Computed values

formula; space group; system; functional; remark; result
tungsten semicarbide (W2C); P-31m; gallium impurity atoms dissolved, rich limits from the elemental reference phases or the onset of spontaneous vacancy formation, neglecting secondary compound phases; r2SCAN; not checked against measurements; "equilibrium interstitial diffusion activation energy Q in the W-rich limit, measured from its lowest-energy site 4.38 eV; equilibrium interstitial diffusion activation energy Q in the C-rich limit, measured from its lowest-energy site 4.42 eV"
elemental silver (Ag); Fm-3m; magnesium on a silver site at a coherent twin boundary (CTB) on (111); PBEsol on rescaled r²SCAN geometries (VASP); not checked against measurements; E_seg at the site nearest the fault plane, negative for binding -0.015 eV
HfO2; Pca21; Al on Hf's site next to Ti on Hf's site, charge 0, spin 1/2, about C1 symmetry, nucleus: Al with 6 O at 1.88 to 2.03 Å, part of the defect, 1.88 Å from the atom with the most spin; r²SCAN on HSE06 geometries; "a lower, rearranged state exists; the electron may be partly the host's own; the isotropic part lacks core polarization"; "²⁷Al Fermi contact coupling A_iso -28.5 MHz; axial part b of the aluminum-27 hyperfine interaction (A∥ = A_iso + 2b) 1.01 MHz"
3C-carborundum; -; gallium substitutional on silicon, overall spin moment 1 μB when the defect charge is 0, 0 μB when it is -1; DD-r²SCAN; "from an extrapolated curve; such barriers missed their lab check, and real ones can be far lower"; "classical hole trapping barrier from configuration-coordinate potential energy curves, defect charge -1 before capture 0.04 eV; Marcus barrier for hole capture in charge state -1 0.01 eV"
wurtzite aluminium nitride; P63mc; tungsten substitutional on aluminum, overall spin moment 1 μB when the defect charge is +2, 2 μB when it is +1; HSE06; "from an extrapolated curve; such barriers missed their lab check, and real ones can be far lower"; classical hole trapping barrier from configuration-coordinate potential energy curves, defect charge +1 before capture 0.73 eV
niobium subnitride (Nb2N); P-31m; osmium substitutional on nitrogen, energetically preferred site among the inequivalent ones; PBEsol on r²SCAN geometries; not checked against measurements; defect formation energy of dissolved Os, chemical potentials set by bulk Os and N2 7.87 eV
IrCl(CO)3* → IrCl(CO)2* + CO* on Ir(111) precovered with 11.6 Al atoms/nm²; -; surface cell area 1.03 nm²; r²SCAN+rVV10//rev-vdW-DF2; "the same calculation in rev-vdW-DF2 missed its lab check on clean surfaces' barriers; the surface itself rearranges; an adsorbed state may be short-lived; it may split as it lands; the search may have missed a lower arrangement of the layer; the path may rise further; only an estimate, as no saddle converged; further bonds break past the saddle"; activation barrier relative to the adsorbed reactant 2.25 eV
amorphous In-Ga-Zn oxide (In:Ga:Zn = 1:4:1); -; "Ga atom (neighbours O at 1.80, 1.83 and 1.93 Å; H at 1.62 Å; nearest metal Ga at 3.08 Å; 1.62 Å from the defect) at an O vacancy holding one H (charge +1; as H on metal; the missing O was bonded to 1 In, 2 Ga and 1 Zn; nearest metals Ga at 1.8 Å, Zn at 2.1 Å, Ga at 2.3 Å, In at 2.4 Å and Ga at 3.5 Å)"; LAK on r²SCAN geometries; "such values missed their lab check; a learned potential made the glass"; "⁷¹Ga C_Q 18.3 MHz; electric field gradient asymmetry parameter 0.72"